First-principles data

r²SCAN predicts that an additional silver atom in the amorphous Al3O3N matrix (q = 0, mean over supercells) (remark: a learned potential made the glass) has a QTAIM charge of Ag at the transition state of migration of -0.01 e, a net spin moment at the migration saddle point of 1 μ_B, a shortest interatomic distance to Ag at the migration transition state of 2.21 Å and a strain energy of the glass at the transition state of migration of 2.72 eV.